Computed values

Calculations on the reaction GaCl3(g) + H* → GaCl2* + HCl(g) (exchange with a surface group; the two bonds swap partners) at a surface Si atom on H-passivated Si(110) (in-plane supercell area 1.25 nm²) with transition-state theory on ωB97M-V//r2SCAN+rVV10 with a CCSD(T) cluster correction (remark: not checked against measurements; a higher saddle may lie on the way; other bonds change too) yield a log10 of the rate constant of crossing the barrier in s⁻¹ (from the adsorbed state, 800 °C) of 5.1 and a log10 of the rate constant of crossing the barrier in s⁻¹ (from the adsorbed state, 1000 °C) of 6.4. With transition-state theory on rev-vdW-DF2//r2SCAN+rVV10, we obtain for the reaction H* + H* → H2(g) (recombinative desorption) at two bonded surface atoms (Ge-H and Ge-H) on H-passivated Si(110) (in-plane supercell area 1.25 nm²) (remark: r2SCAN+rVV10 missed its lab check on barriers; a higher saddle may lie on the way; other bonds change too; the surface rearranged as it relaxed) a log10 of the rate constant of crossing the barrier in s⁻¹ (400 °C) of -2.5, a log10 of the rate constant of crossing the barrier in s⁻¹ (600 °C) of 1.2, a log10 of the rate constant of crossing the barrier in s⁻¹ (800 °C) of 3.6 and a log10 of the rate constant of crossing the barrier in s⁻¹ (1000 °C) of 5.2. With transition-state theory on ωB97M-V//r2SCAN+rVV10, we obtain for the etch step (*O)3Si(CH3) + HF(g) + H2O(g) → (*O)3SiF + CH4(g) + H2O(g) (HF replacing CH3, with H2O as the proton's relay) on amorphous SiO2 with 4.1 Si-CH3 per nm² (at a site where one Si atom starts bonded to O at 1.62, O at 1.64, O at 1.67, C at 1.85 Å, 1.45 nm² cell) (remark: r2SCAN+rVV10 missed its lab check on barriers; a lower path may exist; may include the release of crowding strain; one patch of a glass that a learned potential made; one site of one small amorphous model) a log10 of the rate constant of crossing the barrier in s⁻¹ (from the adsorbed state, 25 °C) of -28.2, a log10 of the rate constant of crossing the barrier in s⁻¹ (from the adsorbed state, 250 °C) of -11.5 and a log10 of the rate constant of crossing the barrier in s⁻¹ (from the adsorbed state, 600 °C) of -2.6.